{"formula": "clean Rh(111) surface", "case": "surface Rh atom (bonded to 9 Rh, and to Si and Br of the adsorbate; 0.2 Å above the adsorbate-free surface's top heavy atom) beside reacted SiBr4 (split into BrSi (on Rh) and 3 × Br (on Rh)), adsorbed at an areal density of 1.01/nm²", "xc": "RPBE ΔSCF on r²SCAN+rVV10 geometries", "remark": "its lab check passed, but had no case like this; other products may be lower", "Rh 3d5/2 XPS peak position on a Fermi-referenced binding-energy scale calibrated with one measured line [eV]": 306.95, "E_B(Rh 3d5/2) − E_B(substrate Rh 3d5/2) [eV]": -0.27}